Simulation summary

| crystal | system | theory | remark | I_IR per cell (in-plane, x + y) [km/mol] |
|---|---|---|---|---|
| α-cristobalite SiO₂(101) surface with 4.9 single silanol groups per nm² | band of the bend of CH bonded to two C and Hf (mixed with the C-C stretch of CH bonded to two C and Hf; the 3rd highest in wavenumber of 6 such; 2 modes per cell) at the reacting site before the step O-Hf(C5H5)(NMe2)(OH)* + H2O → O-Hf(C5H5)(OH)2* + HNMe2 (earlier: HfCp(NMe2)3 binds at O-H and loses NMe2 as HNMe2, then H2O replaces the grafted group's NMe2 with OH, releasing HNMe2), 1.6 nm² surface cell | PBEsol | not checked against measurements; rough, from few k-points | 2.2 |